Simulation summary

| Formula | Space group | System | Functional | Remark | Result |
|---|---|---|---|---|---|
| monoclinic PtVMoSe6 | #8 | - | OFR2 | - | average DOS within approximately ±0.2 eV of the Fermi level 0.312 states/eV per atom |
| tetragonal SrAg4Sb4 | #87 | - | GAM | - | average DOS within approximately ±0.2 eV of the Fermi level 0.328 states/eV per atom |
| orthorhombic Al4N2AsSb | #25 | - | PBEsol | - | average DOS within approximately ±0.2 eV of the Fermi level 0.225 states/eV per atom |
| FeCo3Ge | Cmcm | - | r2SCAN+rVV10 | - | average DOS within approximately ±0.2 eV of the Fermi level 0.531 states/eV per atom; spin polarization around the Fermi energy -38.20 %; largest atomic spin magnetic moment 3.038 μ_B |
| orthorhombic Ta5Mo | #65 | at 16 GPa | r2SCAN-L | - | average DOS within approximately ±0.2 eV of the Fermi level 1.066 states/eV per atom |
| tetragonal NiCu2Al3 | #123 | - | optB88-vdW | - | average DOS within approximately ±0.2 eV of the Fermi level 0.217 states/eV per atom |
| cubic neptunium | #229 | - | PBEsol | - | average DOS within approximately ±0.2 eV of the Fermi level 3.320 states/eV per atom; Fermi-surface average of v_F 2.919 10⁵ m/s |
| tetragonal V3NbFe2 | #123 | - | LDA+SOC | - | average DOS within approximately ±0.2 eV of the Fermi level 1.416 states/eV per atom; largest atomic spin magnetic moment 0.665 μ_B; maximum magnitude of the site-projected orbital moment 0.011 μ_B |
| trigonal Ir3AgCu2 | #156 | - | PBEsol | - | average DOS within approximately ±0.2 eV of the Fermi level 0.828 states/eV per atom |
| cubic SrGeS3 | #221 | - | HSE06 | - | average DOS within approximately ±0.2 eV of the Fermi level 0.332 states/eV per atom |
| tetragonal Al2GaP2As | #107 | - | WC | - | average DOS within approximately ±0.2 eV of the Fermi level 0.432 states/eV per atom |
| KHfCl3 | P63/mmc | - | r2SCAN | doubtful | average DOS within approximately ±0.2 eV of the Fermi level 0.343 states/eV per atom |
| GeC | P3m1 | - | LDA | - | average DOS within approximately ±0.2 eV of the Fermi level 0.193 states/eV per atom |
| tetragonal CaCuFeGe2 | #119 | -1.2% biaxial strain in the (001) plane | optB88-vdW | not the ground state | average DOS within approximately ±0.2 eV of the Fermi level 0.729 states/eV per atom; spin polarization around the Fermi energy -26.64 %; largest atomic spin magnetic moment 1.795 μ_B |
| tetragonal Rh5Fe | #123 | - | WC | not the ground state | average DOS within approximately ±0.2 eV of the Fermi level 1.277 states/eV per atom; spin polarization around the Fermi energy 3.86 %; largest atomic spin magnetic moment 2.350 μ_B; local orbital moment on the most magnetic species 0.073 μ_B |
| HfZr4CN4 | R3m | +1% uniaxial strain along [1-100] | rMS-RPBEl | - | average DOS within approximately ±0.2 eV of the Fermi level 0.305 states/eV per atom |
| cubic Ag4PbBi | #216 | - | r2SCAN+SOC | - | average DOS within approximately ±0.2 eV of the Fermi level 0.367 states/eV per atom |
| Zr3Ti3Sn2Pb | P-62m | - | r2SCAN-L | - | average DOS within approximately ±0.2 eV of the Fermi level 0.656 states/eV per atom |
| hexagonal Sc6PtSe2 | #189 | on the lattice of Sc6PtTe2 | HISS+SOC | - | average DOS within approximately ±0.2 eV of the Fermi level 0.717 states/eV per atom |
| tetragonal FePd2Ni5 | #139 | at 3 GPa | AM05 | - | average DOS within approximately ±0.2 eV of the Fermi level 0.924 states/eV per atom; spin polarization around the Fermi energy -58.34 %; largest atomic spin magnetic moment 2.819 μ_B |
| cubic IrCo3 | #221 | - | WC | doubtful | average DOS within approximately ±0.2 eV of the Fermi level 1.560 states/eV per atom; spin polarization around the Fermi energy -28.79 % |
| hexagonal MoPt2 | #191 | - | TPSS | - | average DOS within approximately ±0.2 eV of the Fermi level 0.728 states/eV per atom; Fermi-surface average of v_F 5.245 10⁵ m/s |
| rhombohedral Y2Ru3Cu | #166 | - | MN12-L | - | average DOS within approximately ±0.2 eV of the Fermi level 0.900 states/eV per atom |
| hexagonal Y3PdIn5 | #189 | -0.75% uniaxial strain along [1-100] | r2SCAN+SOC | - | average DOS within approximately ±0.2 eV of the Fermi level 0.285 states/eV per atom; elastic strain energy 0.413 meV atom⁻¹; applied uniaxial stress (σ > 0 for tension) -0.784 GPa |